Calculated properties

N at an interstitial site neighboring an Al vacancy defect (N$_{i}$–Vac$_{Al}$) in tetragonal zirconium trialuminide in I4/mmm (V_Al on Wyckoff 4e, D0_23-type) was studied in PBEsol (remark: not checked against measurements), where its formation energy above that of the most favorable N site, at the Al-rich extreme where the formation energy of a native defect falls to zero equals 1.81 eV, its formation energy above that of the most favorable N site, at the Zr-rich extreme where the formation energy of a native defect falls to zero equals 0.37 eV and its relative formation energy of N (most stable site = 0) at chemical potentials midway between the two limits equals 0.81 eV.
Within r2SCAN, N at an interstitial site neighboring a Ru vacancy defect (N$_{i}$–Vac$_{Ru}$) in cubic ruthenium aluminide in Pm-3m (remark: not checked against measurements) is found to have a formation energy above that of the most favorable N site, at the Ru-rich extreme where the formation energy of a native defect falls to zero of 1.69 eV, a formation energy above that of the most favorable N site, at the Al-rich extreme where the formation energy of a native defect falls to zero of 0.74 eV and a relative formation energy of N (most stable site = 0) at chemical potentials midway between the two limits of 1.21 eV.
Within PBEsol, N at an interstitial site neighboring a Hf vacancy defect (N$_{i}$–Vac$_{Hf}$) in tetragonal dihafnium silicide in I4/mcm (remark: not checked against measurements) is found to have a formation energy above that of the most favorable N site, at the Hf-rich extreme where the formation energy of a native defect falls to zero of 5.12 eV, a formation energy above that of the most favorable N site, at the Si-rich extreme where the formation energy of a native defect falls to zero of 2.72 eV and a relative formation energy of N (most stable site = 0) at chemical potentials midway between the two limits of 3.73 eV.
Within RPBE, N at an interstitial site neighboring a Ca vacancy defect (N$_{i}$–Vac$_{Ca}$) in cubic Al2 Ca1 in Fd-3m (remark: not checked against measurements; a host atom left its site as it relaxed) is found to have a formation energy above that of the most favorable N site, at the Al-rich extreme where the formation energy of a native defect falls to zero of 0.64 eV, a formation energy above that of the most favorable N site, at the Ca-rich extreme where the formation energy of a native defect falls to zero of 2.59 eV and a relative formation energy of N (most stable site = 0) at chemical potentials midway between the two limits of 1.61 eV.
N at an interstitial site neighboring an Al vacancy defect (N$_{i}$–Vac$_{Al}$) in hexagonal Al3 Y1 in P6$_3$/mmc (in a hole beside the vacant site) was studied in PBEsol (remark: not checked against measurements), where its formation energy above that of the most favorable N site, at the Al-rich extreme where the formation energy of a native defect falls to zero equals 1.93 eV, its formation energy above that of the most favorable N site, at the Y-rich extreme where the formation energy of a native defect falls to zero equals 0.92 eV and its relative formation energy of N (most stable site = 0) at chemical potentials midway between the two limits equals 1.43 eV.